| Formula | System | Functional | Remark | Result |
|---|---|---|---|---|
| (0001) face of ruthenium with 25% of its hcp hollows filled by oxygen in a 2×2 superstructure | surface Ru atom (bonded to 9 Ru, and to S of the adsorbate; 1.2 Å below the adsorbate-free surface's top heavy atom) beside intact adsorbed thiophene, coverage 0.99 per nm² | RPBE ΔSCF on r²SCAN+rVV10 geometries | its lab check passed, but had no case like this; partly dissociated, with a bond stretched by over 18%; a bond of the surface opens | Ru 3d5/2 binding energy (referenced to the Fermi level, calibrated to one measured line) 279.87 eV; ΔEB(Ru 3d5/2) relative to the substrate line -0.13 eV |
| a-SiO_x with x = 1.75 (simulation cell: Si40O70) | one H2 molecule, at one cell's lowest site, centred 3.07 Å from the nearest atom of the undisturbed glass, closest contact H to O 2.85 Å | r²SCAN on r²SCAN+rVV10 geometries | not checked against measurements; the glass is a bond-switching model | E_sol (vs. free gas, < 0 if bound) -0.05 eV |
| β-silicon carbide | Hf_C defect, charge +2, Hf relaxed off the site, like an interstitial beside a vacancy, no free-carrier scattering | PBEsol (partly with r²SCAN force constants) + T-matrix and Boltzmann transport | the same calculation in r2SCAN missed its lab check on dopants that give free carriers; the defect's scattering is probably a little low; may not be converged in the phonon mesh; rough, as it's largely extrapolated to long waves; from a small supercell, whose images affect the defect strongly | phonon heat conductivity for 1 × 10²¹ defects per cubic centimeter at 300 K 30.9 W/m·K |
| a stack of MoS2, MoS2 and WS2 (bottom to top) in AbA BaB AcA stacking | sites lettered from the bottom, anions in capitals, strained to a common lattice | LDA | not checked against measurements | valence band maximum with respect to the top-surface vacuum level -5.498 eV; conduction band edge Ec relative to the vacuum level on the upper side -4.552 eV |